Simulation summary

Calculations on the (011̄2) surface plane of rhombohedral stannous oxide (SnO) (R3, #146) with r2SCAN+rVV10 yield an E_surf of 0.62 J m-2.